DFT results

Within r2SCAN+rVV10, NF₃(ads) on clean W(110) (adsorbed as the whole molecule, 0.88 per square nanometre) (remark: at best metastable, as a reacted form is lower in r2SCAN+rVV10) is found to have a deformation energy of the surface of 0.05 eV, an adsorbate deformation energy of 0.01 eV, an adsorbate-surface interaction energy E_int at the adsorbed geometry of -0.58 eV, a non-local dispersion part of the adsorption energy of -0.26 eV, a ΔE_ZPE on adsorption of 0.00 eV and a top harmonic vibrational wavenumber of the adsorbate of 792 1/cm.